First-principles data

At the r2SCAN ΔSCF level, an In atom (neighbours O at 2.03, 2.12, 2.14, 2.16, 2.26 and 2.59 Å; nearest metal Ga at 3.24 Å; 2.59 Å from the defect) at interstitial H (charge +1; as a hydroxyl; nearest metals In at 2.5 Å, Ga at 2.5 Å, In at 2.6 Å, Ga at 3.0 Å and Ga at 3.0 Å) in amorphous phase of In-Ga-Zn-O with 1:2:1 cation stoichiometry (remark: not checked against measurements; a learned potential made the glass; includes a lasting rearrangement of the glass; without the cell's charged background, about 0.2 eV higher per unit of positive charge) shows a ΔEB(In 3d) with respect to the pristine-film In average of 0.10 eV.